{"formula": "N migration along the hcp Ru (10-11)[1-210] symmetric tilt GB", "xc": "GGA-PBEsol", "remark": "the same calculation in r2SCAN missed its lab check", "activation energy for diffusion along [1-210] (including any defect formation energy) [eV]": 0.96, "activation energy for diffusion along [10-1-2] (including any defect formation energy) [eV]": 1.76, "activation energy in the easiest direction minus the bulk value [eV]": -0.10, "activation energy in the easiest direction minus the bulk value, plus the segregation energy [eV]": -0.81}
{"formula": "intragranular diffusion of Mn in bulk Cu", "xc": "r²SCAN", "remark": "this method missed its lab check", "sum of migration energy and any defect formation energy [eV]": 1.89}
{"formula": "Mo self-diffusion along the Σ3 (112)[1-10] symmetric tilt grain boundary in bcc Mo", "xc": "r²SCAN", "remark": "this method missed its lab check", "activation energy for diffusion along [1-10] (including any defect formation energy) [eV]": 4.06, "activation energy for diffusion along [11-1] (including any defect formation energy) [eV]": 3.82}
{"formula": "H diffusion in bulk fcc Rh", "xc": "GGA-PBEsol", "remark": "the same calculation in r2SCAN missed its lab check", "sum of migration energy and any defect formation energy [eV]": 0.49}
{"formula": "diffusion of zinc along a Σ7 (321)[-111] symmetrical tilt grain boundary in face-centered cubic aluminum", "xc": "RPBE", "remark": "the same calculation in r2SCAN missed its lab check", "activation energy for diffusion along [-111] (including any defect formation energy) [eV]": 0.78, "activation energy for diffusion along [1-45] (including any defect formation energy) [eV]": 0.86, "activation energy in the easiest direction minus the bulk value [eV]": -0.39, "activation energy in the easiest direction minus the bulk value, plus the segregation energy [eV]": -0.57}